We ran RPBE ΔSCF on r²SCAN+rVV10 geometries on a C atom (in C5H5; bonded to H and 2 C, and to Ir of the surface; C-C 1.43 to 1.49 Å, C-surface Ir 2.18 Å; one of 4 alike) of the adsorbed product of the step RuCp2 → Ru(C5H5)* + C5H5* on pristine iridium (111) substrate (coverage 0.98 per nm²) (remark: its lab check passed, but had no case like this; the product may have lower forms) and found that its Fermi-referenced C 1s XPS binding energy calibrated to a single measured peak is 284.34 eV. When a C atom (in C5H2F6O2; bonded to O and 2 C, and to C of the surface) of reacted hexafluoroacetylacetone (enol) (turned into C6H5F6O2 (with CH3 from the slab, on Si)) on a-SiO₂ with CH₃ bonded to surface Si at 4.1 groups/nm² (coverage 0.69 per nm²) is calculated with r²SCAN ΔSCF on r²SCAN+rVV10 geometries (remark: its lab check passed, but had no case like this; one small patch, and a learned potential made the glass; other products may be lower), the C 1s BE (vs. E_vac of the adsorbate-free surface, one-point calibration to experiment) is 292.93 eV. When a C atom (in C2H5; bonded to 2 H and C, and to Al of the surface; one of 2 alike) of reacted AlEt3 (split into C2H5Al (on O) and 2 × C2H5 (on Al)) on bare (0001) surface of α-Al₂O₃ (coverage 0.73 per nm²) is calculated with r²SCAN ΔSCF on r²SCAN+rVV10 geometries (remark: its lab check passed, but had no case like this; other products may be lower), the C 1s BE (vs. E_vac of the adsorbate-free surface, one-point calibration to experiment) is 287.55 eV. We ran r²SCAN ΔSCF on r²SCAN+rVV10 geometries on a C atom (bonded to 3 H and C) of gaseous acetonitrile (MeCN) (isolated molecule) and found that its C 1s binding energy (referenced to the vacuum level, calibrated to one measured line) is 292.81 eV, its C 1s binding energy shift relative to C bonded to 4 H in gas-phase CH₄ is 1.97 eV, its C 1s XPS shift due to initial-state effects, relative to C with 4 bonded H neighbors in CH₄ vapor is 2.11 eV and its final-state contribution to the C 1s core-level shift relative to C bonded to 4 H in gas-phase CH₄ is -0.14 eV. We ran PBEsol ΔSCF on r²SCAN+rVV10 geometries on a C atom (in C4HF5, which has no bond to the surface; bonded to 2 F and C; one of 2 alike) of reacted hexafluorobutadiene (split into C4HF5 (with H from the slab, with no bond to the surface) and HF (with H from the slab, with no bond to the surface)) on TiN(111) slab capped by a complete O plane in place of the next N plane, with one O–H bond per three capping O atoms (coverage 1.08 per nm²) (remark: its lab check passed, but had no case like this; an idealized termination; other products may be lower; a charge-transfer final state, so the main line may lie higher) and found that its Fermi-referenced C 1s XPS binding energy calibrated to a single measured peak is 288.49 eV. When a C atom (in CO; bonded to O, and to 2 Ru and Al of the surface) of reacted Mo(CO)6 (split into C5MoO5 (on Al and Ru) and CO (on Al and Ru)) on pristine RuAl(110) (coverage 1.00 per nm²) is calculated with r²SCAN ΔSCF on r²SCAN+rVV10 geometries (remark: its lab check passed, but had no case like this; other products may be lower), the Fermi-referenced C 1s XPS binding energy calibrated to a single measured peak is 285.49 eV. When a C atom (bonded to O and Cr, and to Ni of the surface; one of 2 alike) of intact adsorbed Cr(CO)6 on bare NiAl(110) (coverage 1.08 per nm²) is calculated with r²SCAN ΔSCF on r²SCAN+rVV10 geometries (remark: its lab check passed, but had no case like this; at best metastable, as a reacted form is lower), the Fermi-referenced C 1s XPS binding energy calibrated to a single measured peak is 285.46 eV. When a C atom (bonded to 2 H, C and Al) of intact adsorbed AlEt3 on pristine ruthenium (0001) substrate (coverage 0.99 per nm²) is calculated with RPBE ΔSCF on r²SCAN+rVV10 geometries (remark: its lab check passed, but had no case like this; partly dissociated, with a bond stretched by over 18%), the Fermi-referenced C 1s XPS binding energy calibrated to a single measured peak is 283.52 eV. When a C atom (in C2H4O; bonded to 3 H and C) of reacted MeCHO (inserted into a surface Si-Si bond) on Si(100)-2×1 surface saturated with H–Si–Si–OH dimers, all oriented the same way within a row (coverage 0.85 per nm²) is calculated with HSE06 ΔSCF on r²SCAN+rVV10 geometries (remark: other products may be lower), the C 1s BE (vs. E_vac of the adsorbate-free surface, one-point calibration to experiment) is 289.37 eV. We ran r²SCAN ΔSCF on r²SCAN+rVV10 geometries on a C atom (in C2H5S; bonded to 3 H and C) of reacted EtSH (split into C2H5S (on Mo) and H (on Mo)) on Mo(110)-(2×1) with 0.5 ML of O in threefold hollow sites (coverage 0.89 per nm²) (remark: its lab check passed, but had no case like this; other products may be lower; the hole is probably overscreened in this small cell) and found that its Fermi-referenced C 1s XPS binding energy calibrated to a single measured peak is 284.96 eV. When a C atom (bonded to 2 H and 2 C; one of 2 alike) of intact adsorbed Ru(EtCp)2 on clean (-111)-oriented monoclinic HfO₂ surface (coverage 0.76 per nm²) is calculated with HSE06 ΔSCF on r²SCAN+rVV10 geometries (remark: its lab check passed, but had no case like this), the C 1s BE (vs. E_vac of the adsorbate-free surface, one-point calibration to experiment) is 290.44 eV. We ran PBEsol ΔSCF on r²SCAN+rVV10 geometries on a C atom (bonded to 2 H, N and C; one of 6 alike) of gaseous (tert-butylimido)tris(diethylamido)tantalum (Ta(NtBu)(NEt2)3) (isolated molecule) (remark: its lab check passed, but lacked some of these elements) and found that its C 1s binding energy (referenced to the vacuum level, calibrated to one measured line) is 290.70 eV and its C 1s binding energy shift relative to C bonded to 4 H in gas-phase CH₄ is -0.14 eV. We ran PBEsol ΔSCF on r²SCAN+rVV10 geometries on a C atom (in C4H8O; bonded to 2 H and 2 C; one of 2 alike) of reacted butanal (turned into C4H10NO (with NH2 from the slab, on Si)) on β-Si3N4(0001) with 6.0 NH2 and 6.0 NH per nm² (coverage 0.67 per nm²) (remark: its lab check passed, but had no case like this; other products may be lower) and found that its C 1s BE (vs. E_vac of the adsorbate-free surface, one-point calibration to experiment) is 289.31 eV. We ran PBEsol ΔSCF on r²SCAN+rVV10 geometries on a C atom (bonded to H and 2 C; one of 5 alike) of intact adsorbed aniline on bare a-InGaZnO₄ (coverage 0.86 per nm²) (remark: its lab check passed, but had no case like this; one small patch, and a learned potential made the glass) and found that its C 1s BE (vs. E_vac of the adsorbate-free surface, one-point calibration to experiment) is 290.79 eV.